Calculated properties

* rhombohedral Nb₂Sb₁₂Te₂₁ (R3̄), far pair: r²SCAN total magnetic moment per cell 4 μB, largest atomic spin magnetic moment 1.549 μB
* tetragonal BaCa₄Zn(110) slab (P4/mmm), 10.8 Å film: DFT-LDA (remark: doubtful) density of states within about 0.2 eV of the Fermi energy 1.304 states/eV per atom
* orthorhombic Ga₂GeO₅ (Pnnm), Cd_Ga defect (6-fold site), 1 in 8: GGA-PBEsol substitution energy 3.8 eV
* monoclinic TiAu₄ (C2/m), Pd_Ti defect, 1 in 6: r²SCAN density of states within about 0.4 eV of the Fermi energy 0.454 states/eV per atom
* YScSe2 (P-3m1), (11-20) surface, 9.5 Å film: GGA-PBEsol density of states within about 0.2 eV of the Fermi energy 0.775 states/eV per atom
* trigonal SbTeBr (P3m1), two-dimensional structure, 1 layer: rVV10 (remark: doubtful) ionization potential 6.5 eV
* orthorhombic NiCu(100) slab (Pnma), 7.0 Å film: HSE theoretical bandgap 0.0 eV
* high-pressure delta-V₂O₅: GGA-PBEsol hole eff. mass (directional harmonic avg.) 1.786 m_0
* monoclinic Pd₂AuAg₂In₂ (C2/m): GGA-PBEsol volume 17 Å^3/atom
* Ba2CaCu2ZnO6 (P4/mmm), (101) surface, 7.3 Å film: r²SCAN surface energy per unit area 0.7 J/m2
* orthorhombic YCuMnTe₃ (Cmcm), two-dimensional structure, 1 layer: HSE (remark: doubtful) theoretical bandgap 0.4 eV
* tetragonal B₃N₂P(100) slab (I4̄m2), 6.9 Å film: rev-vdW-DF2 EA 4.7 eV